Simulation summary

RbNaMnH6 (F-43m)
functional: WC
net moment: 0.33 μB/atom

Pt₆NiBi (P4/mmm)
functional: HSE
remark: doubtful: the run may have ended in a false, metastable or unconverged electronic or spin state
density of states within about 0.2 eV of the Fermi level: 0.479 states/eV per atom
spin polarisation near the Fermi level: -4.32 %
largest spin moment on one atom: 1.047 μB

Cs4Rb4ZnHgBi4 (C2/m), at 0.5 GPa
functional: WC
mean electron mass: 0.23 m_e

WVS2Se2 (P-6m2)
functional: HSE06+D3(BJ)
energy of formation: -0.88 eV/atom

HfVCSi (R3m)
functional: r²SCAN
energy of formation: -0.55 eV/atom

Mg2Al2MnS6 (C2/m)
functional: r²SCAN
energy of formation: -1.34 eV/atom

Ir₃Co₄Rh (P4mm)
functional: r²SCAN
remark: doubtful
energy of formation: 0.03 eV/atom

Mg₈SSe₇ (P3m1), (0001) biaxial strain, ε = -4.5%
functional: HSE
strain normal to the (0001) plane: 3.980 %